DFT results

Compound	Space group	Theory	Bulk modulus B0 [GPa]
KS4SiY	P21, monoclinic	r²SCAN	27
RbS6Sc4	P2/m, monoclinic	r²SCAN	43
GeSiZr	Cmcm, orthorhombic	GGA-PBEsol	128
K5LiIn2NHS5	Cc	r2SCAN+rVV10	24
Br3GaZn	P21/c, monoclinic	r²SCAN	8
Ag4Al4O18PdSi4Sr	I41/amd, tetragonal	r²SCAN	48
Bi2OS2	P4/nmm	r2SCAN+rVV10	72
Ca3Pt2	P4/mbm	r²SCAN	59
AuO6SbTe	C2, monoclinic	r²SCAN	60
K4CuCl5	P2/c	r²SCAN	15
B3LiTa	R-3m, rhombohedral	r2SCAN+rVV10	92
Nb3O10V	P21/c, monoclinic	r²SCAN	120
Hf2O6Ti	Cc, monoclinic	r²SCAN	196
H2O2Se2Zn3	Fdd2, orthorhombic	r2SCAN+rVV10	64
AsNa3Se3	P213, cubic	r2SCAN+rVV10	23
CaLu2Rh2GeSi2	Cmc21	r²SCAN	106
Bi2In3S9Tl	P21/m, monoclinic	r²SCAN	30
CeHf3O8	P-1, triclinic	r²SCAN	130
BiGaSn2O8	Immm	r²SCAN	189
LiO2SiTi2	P63/mmc, hexagonal	r²SCAN	147
Ga2HgTi	P4/mmm, tetragonal	r²SCAN	107
SrCuO2	Cmcm	r2SCAN+U+rVV10	105
B30Ba7	P4/mmm, tetragonal	r2SCAN+rVV10	77
NTi2Zn	Cmcm, orthorhombic	r²SCAN	164